crystal, system, method, remark, "ε(-2/-3) − E_VBM, GaN [eV]"
V_Ga near the Al2O3/GaN(0001) interface, "0.8 Å from the Al2O3/Ga-face GaN(0001) interface (interface 1), on the GaN side", TASK, one site in one model; includes a wider rearrangement of the stack; the same calculation in HSE06 missed its lab check, 1.59